{"formula": "the gas-phase dissociation dmbd → CH3C(CH2)CCH2 + CH3", "case": "parent molecule: 2,3-dimethyl-1,3-butadiene", "xc": "B2GP-PLYP-D3(BJ)//ωB97X-D3(BJ)", "remark": "not checked against measurements", "energy required to break the bond at T = 0 K [eV]": 3.81}
{"formula": "reaction Ru(dmbd)(CO)3* + O* → Ru(CH3C(CH)C(CH2)CH3)(CO)3* + OH* on Ru(10-11)", "case": "dmbd: 2,3-dimethylbutadiene", "xc": "rev-vdW-DF2", "remark": "this method missed its lab check", "E_a relative to separately adsorbed reactants [eV]": 1.61}
{"formula": "clean C54 TiSi2(001) versus amorphous SiO2 with 4.1 OH groups per nm²", "case": "initial uptake of tricarbonyl(trimethylenemethane)ruthenium after the inhibitor butanal (100 Pa; a layer with a one-molecule gap in each cell wherever it stays), 10 Pa precursor partial pressure", "xc": "transition-state theory on r²SCAN+rVV10 (no better than guessing on published processes)", "remark": "this method missed its lab check on sticking probabilities; first steps on ideal surfaces, not a film's selectivity; one patch of a glass that a learned potential made; the reference surface relaxed to a lower form; the slab has a lower form; this approach missed its lab check on selectivity; uptake on TiSi2(001) may be too low", "base-10 logarithm of the TiSi2(001)-to-SiO2 uptake rate ratio at 150 °C": -11.6}
{"formula": "AlCl3 on hydroxylated β-Ga2O3(010) with 5.8 μ1-OH and 5.8 bridging OH per nm²", "case": "associative (non-dissociative) adsorption at 0.73 nm⁻²", "xc": "RPA@PBEsol//r²SCAN+rVV10", "remark": "not checked against measurements; counts from the monomer, though the vapour can be largely dimers; at best metastable, as a reacted form is lower in r2SCAN+rVV10", "E_ads (negative for stable adsorption) [eV]": -2.14}
{"formula": "(bis(trimethylsilyl)amido)diethylindium adsorbed on hydroxylated α-Al2O3(0001), with 15.3 bridging OH per nm²", "case": "associative (non-dissociative) adsorption at 0.73 nm⁻²", "xc": "rev-vdW-DF2//r²SCAN+rVV10", "remark": "not checked against measurements", "E_ads (negative for stable adsorption) [eV]": -1.29}
{"formula": "gas-phase oxidative-addition pathway from IrCl(CO)2 + HCl to IrHCl2(CO)2", "xc": "ωB97X-D3(BJ)", "activation entropy at 298 K and 1 bar relative to the separated reactants on the singlet surface [J/(mol K)]": -148.5, "zero-point energy correction to the activation enthalpy from separated reactants (singlet pathway) [kJ/mol]": 0.1}
{"formula": "gaseous Ru(PF3)2", "case": "name: bis(trifluorophosphine)ruthenium", "xc": "ωB97M-V//ωB97X-D3(BJ)", "remark": "a ground state's spin is unsure", "E_el(S = 0) − E_el(S = 1) [eV]": 0.01}
{"formula": "CaRu2As2", "sg": "I4/mmm", "case": "r2SCAN structure", "xc": "LAK", "ρλ along the a axis at constant λ [×10⁻¹⁶ Ω m²]": 25.0, "(ρ₀λ)_c, constant mean free path [×10⁻¹⁶ Ω m²]": 15.5, "resistivity scaling figure of merit ρλ (constant-λ approximation, from orientation-averaged σ) [×10⁻¹⁶ Ω m²]": 20.8}
{"formula": "elementary step CHCC* + * → CH* + C2* on Mo(321)", "xc": "harmonic transition-state theory on RPBE//rev-vdW-DF2", "base-10 logarithm of the forward reaction rate constant in s⁻¹ at 200 °C": 3.4, "base-10 logarithm of the forward reaction rate constant in s⁻¹ at 300 °C": 5.0, "base-10 logarithm of the forward reaction rate constant in s⁻¹ at 400 °C": 6.2, "log10 k_b (s⁻¹ per site, unit coverages) at 300 °C": 3.2}
{"formula": "monoclinic ZrO2, space group P21/c, doped with samarium (6.25% of cation sites) and containing 1.56% compensating oxygen vacancies", "case": "no applied stress, one SQS realization with cell contents Zr30Sm2O63", "xc": "PBEsol", "one third of the trace of the static dielectric tensor at fixed strain": 20.4, "ε_min^S (static, smallest principal value)": 17.3, "intermediate principal component of the static permittivity tensor (clamped)": 21.0, "largest principal low-frequency dielectric constant, clamped (fixed strain)": 23.0}
{"formula": "gas-phase dissociation Ti(NMe2)2(OH)2⁻ → Ti(NMe2)2(OH) + OH⁻", "xc": "ωB97M-V//ωB97X-D3(BJ)", "remark": "not checked against measurements", "0 K dissociation energy [eV]": 3.45}
{"formula": "hexagonal molybdenum phosphide", "sg": "#187", "case": "free-standing (0001) nanofilm (thickness 1.11 nm), 7 atomic layers, Mo-terminated on both sides, ordered N adlayer of 5.5 atoms/nm² on the top surface, T = 300 K, transport along [1-100]", "xc": "PBEsol on rescaled r²SCAN geometries", "remark": "not checked against measurements", "G_ball/W [G₀/nm]": 7.37, "ballistic conductance per unit cross-sectional area [×10¹⁵ S/m²]": 0.517, "ratio of ballistic conductance per cross-sectional area to that of the bulk": 0.834, "conductivity ratio σ/σ_bulk assuming equal, constant relaxation times": 0.360, "G_bal/G_bal,clean along the same crystal direction": 0.742}
{"formula": "cubic gallium arsenide", "case": "Ga-site Si paired with an interstitial H atom, charge 0, atom: Si with 1 H at 1.53 Å and 4 As at 2.39 to 2.80 Å, part of the defect", "xc": "HSE06 ΔSCF on r²SCAN geometries", "remark": "such values missed their lab check; one k-point can split like atoms by about 0.3 eV; the frozen core may make Si's shifts 10 to 20% too large", "Si 2p BE shift referenced to the silicon-on-gallium defect with charge +1 [eV]": -0.74}
{"formula": "Cu2O(100) with 5.6 bridging OH per nm² (a model of copper's native oxide)", "case": "reaction TiCl4 → TiCl3* + Cl* (with one of the surface's OH pulled off it and onto the Ti, so that the unit has no bond to the surface), 1.43 nm² cell", "xc": "rev-vdW-DF2//r²SCAN+rVV10", "remark": "r2SCAN+rVV10 missed its lab check on barriers; includes a rearrangement of the surface", "E_a from the adsorbed state [eV]": 0.03}
{"formula": "Pt2Si", "sg": "I4/mmm", "case": "(001) surface, outer planes as cut: Si/Pt2/Si/Pt2 at depths of 0.0/1.5/3.0/4.5 Å, axes: 4.0 × 4.0 × 6.0 Å", "xc": "rev-vdW-DF2", "remark": "not checked against measurements", "surface formation energy (at mid-range chemical potentials) [J m⁻²]": 1.80, "surface formation energy (Si-poor limit) [J m⁻²]": 2.17, "surface formation energy (Si-rich limit) [J m⁻²]": 1.42}
{"formula": "the aqueous conversion of [VO2(C3H4O4)(H2O)3]⁺ (distorted octahedral, singlet, ligand bound by 1 carboxyl O, protonated at carboxyl O ×2) to [VO(C3H4O4)(OH)2(H2O)2]⁺ (octahedral, singlet, ligand bound by 1 carboxyl O, protonated at carboxyl O ×2)", "case": "balanced by liquid water; ligand, in any protonation state: malonate", "xc": "ωB97M-V/SMD//B3LYP-D4 with no outer waters", "remark": "not checked against measurements", "standard-state Gibbs free energy change (25 °C) [kJ/mol]": 7.8}
{"formula": "PdAl2", "sg": "Fm-3m", "case": "averaged over orientations, single crystal with fully diffuse surfaces", "xc": "r²SCAN + a Boltzmann size-effect model", "remark": "not checked against measurements; its bulk resistivity comes from a calculation that missed its lab check", "resistivity of a 5 nm wide square wire at 295 K [μΩ-cm]": 21.5, "resistivity of a 10 nm wide square wire at 295 K [μΩ-cm]": 13.8, "resistivity of a 20 nm wide square wire at 295 K [μΩ-cm]": 9.92, "resistivity of a 50 nm wide square wire at 295 K [μΩ-cm]": 7.63}
{"formula": "aqueous conversion of [Ca(C2H3O2)(H2O)6]⁺ (dodecahedral, singlet, ligand bound by 2 carboxyl O) to [Ca(C2H3O2)(H2O)7]⁺ (square antiprismatic, singlet, ligand bound by 1 carboxyl O)", "case": "balanced by liquid water; ligand, in any protonation state: acetate", "xc": "ωB97M-V/SMD//B3LYP-D4 with no outer waters", "remark": "not checked against measurements", "standard-state Gibbs free energy change (25 °C) [kJ/mol]": 7.1}
{"formula": "2H-tungsten diselenide", "case": "Se-site O, chemical potentials referenced to the elemental phases", "xc": "HSE06", "remark": "not checked against measurements", "defect formation energy E^f for a mid-gap Fermi level [eV]": -1.28, "preferred defect charge q with the electron chemical potential at mid-gap [e]": 0.00, "formation energy in the 0 charge state with the Fermi level at the valence band maximum [eV]": -1.28}
{"formula": "B substituting for Si at the Σ9 (221)[1-10] symmetric tilt grain boundary in fluorite CoSi2", "case": "site of lowest segregation energy, one solute atom per 1.27 nm²", "xc": "r2SCAN", "smallest B-Co spacing around the B solute [angstrom]": 1.96, "smallest B-Si spacing around the B solute [angstrom]": 2.09, "q_Bader of the B solute [e]": -0.66, "Voronoi polyhedral volume of the B solute atom [Å3]": 11.2}
{"formula": "gas-phase ion-pair formation e⁻ + GaMe(NHMe) → Ga(NHMe)⁺ + CH3⁻ + e⁻", "xc": "ωB97M-V//ωB97X-D3(BJ)", "remark": "not checked against measurements", "thermochemical threshold at 0 K [eV]": 8.85}
{"formula": "the gas-phase dissociative electron attachment e⁻ + ClCN → CN + Cl⁻", "case": "parent molecule: cyanogen chloride", "xc": "B2GP-PLYP-D3(BJ)//ωB97X-D3(BJ)", "remark": "not checked against measurements", "thermochemical threshold at 0 K [eV]": 0.97}
{"formula": "gas-phase ion-pair formation e⁻ + In(vinyl)3 → In(vinyl)2⁺ + C2H3⁻ + e⁻", "xc": "CCSD(T)//ωB97X-D3(BJ)", "remark": "not checked against measurements", "thermochemical threshold at 0 K [eV]": 8.45}
{"formula": "substitutional defect La_W in an unsupported 2H-WS2 sheet one monolayer thick", "xc": "r²SCAN+rVV10", "remark": "such values missed their lab check", "charge-state transition level (+/0) referenced to the VBM [eV]": -0.08, "charge-state transition level (+/0) under the CBM [eV]": 2.05, "vacuum-aligned ε(+1/0) [eV]": -6.03, "charge-state transition level (0/-) referenced to the VBM [eV]": 0.89, "charge-state transition level (0/-) under the CBM [eV]": 1.09, "vacuum-aligned ε(0/-1) [eV]": -5.07}